Calculated properties

formula, symmetry, theory, result
Th(CN2)2, Fddd, HSE06, calculated electronic band gap 4.47 eV
Li₄LuSc₃C₂O₄, No. 166, r2SCAN, density 4.74 g/cm^3; formation energy ΔE_cp relative to the most competing phases 29 meV/atom; E_coh per atom 5.55 eV/atom
Cs₇Ag₄, No. 12, PBEsol, magnetic moment 0.00 μ_B/atom
Os₂Ir₃, No. 166, time-dependent r2SCAN, energy loss at the strongest EEL peak by time-dependent density functional theory 33.4 eV
Pt₂GeO₆, No. 58, r2SCAN, magnetic moment 0.00 μ_B/atom
CsGaP, Immm, r2SCAN, volume per atom 37.5 Å³/atom
Ba₃V₂Se₈, No. 220, HSE06, calculated electronic band gap 2.06 eV
SnGeS₂, No. 160, r2SCAN, volume per atom 27.5 Å³/atom